{"formula": "Pd2ZnIn", "sg": "Fm-3m", "case": "(110) surface, 11.1 Å film", "xc": "HSE", "computed band gap [eV]": 0.0}
{"formula": "In2Si2Te5S", "case": "2D sheet", "xc": "HSE", "computed band gap [eV]": 1.4}
{"formula": "V8Pt", "case": "(101) thin film, approximately 11 Å thick, {310} in cubic notation, with tantalum replacing the outermost vanadium", "xc": "HSEsol", "computed band gap [eV]": 0.0}
{"formula": "zinc-blende beryllium selenide", "sg": "#216", "xc": "HSE", "computed band gap [eV]": 3.5, "experiment": "band gap = 4.0 eV"}
{"formula": "KHSe3(001) surface", "sg": "#2", "case": "12.6 Å slab", "xc": "r²SCAN", "computed band gap [eV]": 1.3}
{"formula": "InGa5Al2P2As6", "sg": "#42", "xc": "HSE", "computed band gap [eV]": 1.6}
{"formula": "TlHBr2", "case": "(100) thin film, around 7 Å in thickness, indices relative to the ordered structure's axes, outermost Br exchanged for I", "xc": "r²SCAN", "computed band gap [eV]": 3.1}
{"formula": "KRhSe2(11-20) surface", "sg": "#164", "case": "9.6 Å slab", "xc": "WC", "computed band gap [eV]": 0.2}
{"formula": "Fe2Co2Ni", "sg": "I4mm", "case": "(100) surface, 3.7 Å film", "xc": "HSE", "computed band gap [eV]": 0.0}
{"formula": "PtBiS", "sg": "P213", "case": "(001) surface, 6.3 Å film", "xc": "r²SCAN+SOC", "computed band gap [eV]": 0.3}
{"formula": "hafnium disilicide", "case": "(0001) thin film, ≈11 Å thick, Hf → V substitution at the outermost Hf sites", "xc": "HSE", "computed band gap [eV]": 0.0}
{"formula": "ScRu2Ga2", "sg": "#127", "xc": "PBEsol+DMFT", "computed band gap [eV]": 0.0}